At the r2SCAN on r2SCAN+rVV10 geometries level, a C atom (bonded to 3 H and C; 2.3 Å above the adsorbate-free surface's top heavy atom) of intact adsorbed GaEt3 on α-cristobalite SiO2(101) with 4.9 single silanols per nm² (coverage 0.61 per nm²) shows a ground-state Bader charge of C of 0.00 e, a Bader atomic charge q(C) in the core-hole final state, hole charge counted of -1.07 e and an adsorbate's uptake of Bader electrons in response to core ionisation (overstates the charge transfer) of 0.05.
According to r2SCAN, the complex formed by a carbon-for-aluminum substitution and a hydrogen interstitial in alpha-Al2O3 (charge +2, atom: C with 3 O at 1.29 Å, part of the defect) has a ground-state Bader charge of C of 2.32 e.
At the r2SCAN on r2SCAN+rVV10 geometries level, a C atom (bonded to H and 2 C; one of 5 alike) of intact adsorbed aniline on bare, unpassivated (-111) surface of the monoclinic polymorph of HfO2 (adsorbed at a surface density of 0.76 × 10¹⁴ per cm²) shows a ground-state Bader charge of C of -0.03 e, a Bader atomic charge q(C) in the core-hole final state, hole charge counted of -1.27 e, an adsorbate's uptake of Bader electrons in response to core ionisation (overstates the charge transfer) of 0.14 and an initial-state ΔBE(C 1s) range across like atoms (max − min) of 0.13 eV.
At the r2SCAN on r2SCAN+rVV10 geometries level, a C atom (in C6H16NSi; bonded to H, N and 2 C; one of 2 alike) of reacted SiH3(NiPr2) (split into C6H16NSi (on Mo) and H (on Mo)) on clean Mo(110) (adsorbed at a surface density of 0.89 × 10¹⁴ per cm²) (remark: other products may be lower) shows a ground-state Bader charge of C of 0.42 e.